Q: What does RPBE//rev-vdW-DF2 give for the loss of one H atom from adsorbed CH<sub>3</sub>CHC to the Ru(10-11) surface, leaving CH<sub>2</sub>CHC* and H*?
A: The activation energy from the adsorbed reactant is 0.40 eV.

Task: estimate the RPBE//rev-vdW-DF2 result for atomic O adlayer on Ir(111) (1.03 nm² cell).
Answer: average formation energy per adsorbate at a coverage of 1.0 nm⁻², relative to gas-phase O<sub>2</sub> -1.52 eV, average formation energy per adsorbate at a coverage of 3.9 nm⁻², relative to gas-phase O<sub>2</sub> -1.44 eV, average formation energy per adsorbate at a coverage of 5.8 nm⁻², relative to gas-phase O<sub>2</sub> -1.35 eV, average formation energy per adsorbate at a coverage of 7.8 nm⁻², relative to gas-phase O<sub>2</sub> -1.27 eV, average formation energy per adsorbate at a coverage of 9.7 nm⁻², relative to gas-phase O<sub>2</sub> -1.11 eV and average formation energy per adsorbate at a coverage of 11.6 nm⁻², relative to gas-phase O<sub>2</sub> -0.95 eV

Task: estimate the one-shot HSE06 on r2SCAN+rVV10 orbitals and geometries result for an isolated slab of 6 cation layers cut parallel to the (001) plane of β-Ga<sub>2</sub>O<sub>3</sub> (space group C2/m) (indexed on a 12.2 × 3.0 × 5.8 Å cell, 2×1 cell, with 1 NH3 taken up on each face per 37 Å² cell) (remark: not checked against measurements).
Answer: E<sub>surf</sub> (mean of both faces, relative to the crystal and free NH3 at 0 K) 0.68 J/m2, energy relative to the bulk β (C2/m) phase and free NH3 at 0 K 131.8 meV per cation and ΔE<sub>ads</sub> per NH<sub>3</sub> vs. the bare slab (exothermic if negative) -1.782 eV

Q: What does ωB97M-V//ωB97X-D3(BJ) give for gaseous W(C6H6) (name: (benzene)tungsten) (remark: a ground state's spin is unsure)?
A: The ground state multiplicity M is 3.

Task: estimate the CCSD(T) with measured sublimation enthalpies result for the reaction Mo((CH3)3CN)2Cl2(g) + 3 H2(g) → Mo(s) + 2 CH3CN(g) + 4 CH4(g) + 2 HCl(g).
Answer: heat of reaction at 298 K (ΔH) 0.24 eV

Task: estimate the r2SCAN+rVV10 result for the reaction SiH4(g) + Cl* → H* + SiH3Cl(g) (exchange with a surface group; the two bonds swap partners) at a surface Si atom on Cl-covered Si<sub>0.5</sub>Ge<sub>0.5</sub>(001)-(2×1) under −2.0% epitaxial strain, commensurate with Si (2.36 nm² cell) (remark: one random arrangement of the alloy).
Answer: H-Si internuclear distance across the new bond in the optimized product structure 1.49 Å

Q: What does r2SCAN+rVV10 give for the etch step (*O)3Si(CH3) + HF(g) + NH3(g) → (*O)2SiF(CH3) + *OH + NH3(g) (HF breaking the Si-O back bond, with NH3 as the proton's relay) on amorphous SiO<sub>2</sub> surface bearing 4.1 Si-CH<sub>3</sub> groups per square nanometer (at the Si that starts bonded to O at 1.61, O at 1.64, O at 1.66 and C at 1.84 Å, whose 1.66 Å bond breaks, 1.45 nm² cell) (remark: this method missed its lab check on barriers; a better way to the gas may need less; may include the release of crowding strain; one patch of a glass that a learned potential made; one site of one small amorphous model)?
A: The ΔE<sub>overall</sub> (maximum of later-state minus earlier-state energy, incl. desorption) is 0.77 eV.

Q: What does ωB97M-V//ωB97X-D3(BJ) give for In(CH<sub>3</sub>)<sub>3</sub> + SiH<sub>4</sub> → In(SiH<sub>3</sub>)(CH<sub>3</sub>)<sub>2</sub> + CH<sub>4</sub> (silylation, gas phase)?
A: The Eckart tunnelling correction κ for the highest-energy TS at 100 °C is 7.3, the Eckart tunnelling correction κ for the highest-energy TS at 200 °C is 2.9, the Eckart tunnelling correction κ for the highest-energy TS at 300 °C is 2 and the Eckart tunnelling correction κ for the highest-energy TS at 400 °C is 1.6.

Q: What does r²SCAN give for Ge-doped t-ZrO<sub>2</sub> (P42/nmc, 12.5% Ge on cation sites) (stress-free, one quasi-random Zr28Ge4O64 cell) (remark: not checked against measurements; the tetragonal cell is distorted, and is tetragonal only on average)?
A: The average ion-clamped dielectric constant ε<sub>∞</sub> is 4.94.

Q: What does RPBE//r2SCAN+rVV10 give for the removal of one surface atom as SiBr4(g) on (2×1) Si(100) with H on every dimer atom, one each, after 5.1 nm⁻² of the H is displaced by Br (1.18 nm² cell) (remark: not checked against measurements; an upper bound)?
A: The removal energy of the most easily removed site found, with surface species providing any ligands is 4.60 eV.

Q: What does r²SCAN give for an In atom (bonded to 5 O; to 4 O without the defect; 3.37 Å from the defect) at an O vacancy (charge +2; the missing O was bonded to 3 In and 1 Zn; nearest metals In at 2.4 Å, Zn at 2.5 Å, In at 2.6 Å, In at 2.6 Å and In at 3.4 Å) in In-Ga-Zn oxide (amorphous, 2:1:1 metal atomic ratio) (remark: not checked against measurements; a learned potential made the glass; without the cell's charged background, about 0.2 eV higher per unit of positive charge; with the core hole its sign may differ)?
A: The initial-state contribution to the In 1s binding energy shift from the average over In atoms in the defect-free film is 0.07 eV and the defect-induced initial-state shift in the In 1s binding energy of the same atom is 0.15 eV.

Task: estimate the CCSD(T)//ωB97X-D3(BJ) result for I-atom loss on electron ionization of gaseous GaClI (products: GaCl⁺ + I + 2 e⁻) (remark: not checked against measurements).
Answer: thermodynamic energy threshold E<sub>thr</sub> at 0 K 10.74 eV

Q: What does HSE06 on r2SCAN geometries give for an O atom (bonded to 3 Zn; 3.22 Å from the defect) at an O vacancy holding one H (charge +1; as H on metal; the missing O was bonded to 2 Ga and 2 Zn; nearest metals Ga at 1.8 Å, Zn at 2.0 Å, Ga at 2.5 Å, Zn at 2.7 Å and Zn at 2.9 Å) in amorphous Ga-Zn oxide (Ga:Zn = 1:1) (remark: such values missed their lab check; a learned potential made the glass)?
A: The oxygen-17 quadrupolar coupling C_Q is 4.57 MHz.

Task: estimate the transition-state theory on optB88-vdW//r2SCAN+rVV10 result for the reaction O-H* + Hf(NMe2)4 → O-Hf(NMe2)3* + HNMe2 (Hf(NMe2)4 = tetrakis(dimethylamido)hafnium) at a full inhibitor layer of butylphosphonic acid (bound by BuPO3H2 + OH* → PC4H10O3* + H2O; 5.4 per nm²) on amorphous Al<sub>2</sub>O<sub>3</sub> with 7.2×10¹⁴ OH/cm² (1.11 nm² cell, gas at 10 Pa) (remark: not checked against measurements; from a constrained structure, not a true saddle; one patch of a glass that a learned potential made; the reference layer relaxed to a lower form; the slab has a lower form; with estimated vibrations).
Answer: log k (base 10, k in s⁻¹) for the surface reaction from the adsorbed state at 250 °C -134.8

Q: What does harmonic transition-state theory on RPBE//rev-vdW-DF2 give for the decomposition of the PH adsorbate to H and P adatoms on aluminum-terminated theta-CuAl<sub>2</sub>(001)?
A: The base-10 logarithm of the forward reaction rate constant in s⁻¹ at 200 °C is 10.2, the base-10 logarithm of the forward reaction rate constant in s⁻¹ at 300 °C is 10.7, the base-10 logarithm of the forward reaction rate constant in s⁻¹ at 400 °C is 11.0 and the log10 of the reverse rate constant in s⁻¹ at 300 °C, per site at unit coverages is 6.9.

Task: estimate the rev-vdW-DF2 result for the CHCHC adsorbate on the mixed molybdenum/nitrogen termination of beta-Mo<sub>2</sub>N(001) (remark: this method missed its lab check).
Answer: reaction energy of formation from gaseous CH<sub>4</sub> and gaseous H<sub>2</sub> 3.35 eV